With GGA-PBEsol, we obtain for a (100) film of SrPd2InSn (about 9 Å thick (on the ordered crystal's own axes), with Ge for the outermost Sn) a work function Φ of 3.73 eV.
Calculations on a freestanding sheet of nickel diselenide [P-3m1] (2-layer) with HISS (remark: doubtful: this k-mesh is coarse for a metal) yield a work function Φ of 5.11 eV.
With optB86b-vdW, we obtain for a (100)-oriented NbWMo2 surface [Immm] (9.5 Å thick layer) a work function Φ of 4.26 eV.
With r²SCAN, we obtain for a (0001) film of MoPt3Pd3 (about 9 Å thick (on the ordered crystal's own axes), with Cu for the outermost Pd) a work function Φ of 4.98 eV.
Calculations on the (110) surface of Ti4InGa [C2/m] (11.4 Å film) with r²SCAN+SOC yield a work function Φ of 3.26 eV.
Calculations on the (100) surface of Pd5Zn2Al [I4/mmm] (4.0 Å film) with GGA-PBEsol yield a work function Φ of 4.70 eV.
Calculations on a (110)-oriented ScPt2In surface [P4/mmm] (21.9 Å thick layer) with GGA-PBEsol yield a work function Φ of 4.30 eV.
With r²SCAN+rVV10+SOC, we obtain for the (001) surface of Ti3Ga [Pmmn] (10.2 Å film) a work function Φ of 4.02 eV.
Calculations on a (110)-oriented NbW3 surface [Fm-3m] (9.0 Å thick layer) with optB86b-vdW yield a work function Φ of 4.85 eV.
Calculations on a (101)-oriented AgCuGa4 surface [P4/mmm] (6.8 Å thick layer) with GGA-PBEsol (remark: doubtful: the cells may differ in a second way, such as a distortion that only some of them made, so their differences needn't come from the stated change) yield a work function Φ of 4.30 eV.
With r²SCAN, we obtain for a (100)-oriented YTaAl surface [P4/nmm] (10.1 Å thick layer) a work function Φ of 3.53 eV.
With r²SCAN, we obtain for the (10-11) surface of V7Co6 [R-3m] (8.0 Å film) a work function Φ of 4.44 eV.
Calculations on a (11-20)-oriented BaPdInGa surface [R3m] (6.7 Å thick layer) with HSE yield a work function Φ of 2.95 eV.
With HISS, we obtain for a (11-20)-oriented YCo2Zn surface [R3m] (6.0 Å thick layer) (remark: doubtful) a work function Φ of 3.73 eV.
Calculations on the (010) surface of Y6AsSb5 [C2/m] (12.8 Å film) with GGA-PBEsol yield a work function Φ of 4.14 eV.
Calculations on a (110)-oriented Y5CuTe4 surface [I4/m] (20.1 Å thick layer) with LDA yield a work function Φ of 3.77 eV.